Simulation summary

[PBE] NbV (Cmmm): density of states within about 0.2 eV of the Fermi level = 1.616 states/eV per atom, mean Fermi velocity = 3.989 10⁵ m/s
[PBE] AuCd₄ (Ccce) (remark: doubtful): density of states within about 0.2 eV of the Fermi level = 0.323 states/eV per atom
[RPBE] BaNiS2 (P4/nmm), +2% uniaxial strain along [110], other dimensions held: density of states within about 0.2 eV of the Fermi level = 0.498 states/eV per atom
[PBE] HfWC₂ (R3̄m), biaxially strained by +1.2% in the (112̄0) plane: density of states within about 0.2 eV of the Fermi level = 0.285 states/eV per atom, mean Fermi velocity = 5.974 10⁵ m/s, energy relative to the unstrained cell = 6.287 meV/atom, mean in-plane stress, positive in tension = 7.351 GPa
[WC] Au₅FBr₄ (I4/mmm): density of states within about 0.2 eV of the Fermi level = 0.349 states/eV per atom
[PBEsol] L12 Ag₃In, under biaxial strain of +1.5% in the (110) plane, other dimensions fixed: density of states within about 0.2 eV of the Fermi level = 0.296 states/eV per atom, mean Fermi velocity = 12.27 10⁵ m/s, energy relative to the unstrained cell = 5.630 meV/atom, mean in-plane stress, positive in tension = 3.210 GPa
[PBEsol] La₂Co₃Cu₃ (Pmmm), biaxially strained by +2.4% in the (001) plane (remark: doubtful): density of states within about 0.2 eV of the Fermi level = 0.685 states/eV per atom
[PBEsol] TiCoNi₂Al₂ (Amm2), at 12 GPa: density of states within about 0.2 eV of the Fermi level = 0.620 states/eV per atom
[r2SCAN] TaNb2C3 (Immm), -2.25% uniaxial strain along [001], other dimensions held: density of states within about 0.2 eV of the Fermi level = 0.317 states/eV per atom, energy relative to the unstrained cell = 11.33 meV/atom, uniaxial stress, positive in tension = -14.70 GPa
[PBEsol] ordered Hf₀.₅Ti₀.₅Si₂ (F222): density of states within about 0.2 eV of the Fermi level = 0.354 states/eV per atom
[r2SCAN] CrWN₂ (Pmm2): density of states within about 0.2 eV of the Fermi level = 0.627 states/eV per atom, mean Fermi velocity = 3.319 10⁵ m/s
[vdW-DF-C09] Mg7Li (P-6m2), -1% biaxial strain in the (0001) plane: density of states within about 0.2 eV of the Fermi level = 0.384 states/eV per atom, energy relative to the unstrained cell = 1.264 meV/atom, mean in-plane stress, positive in tension = -0.839 GPa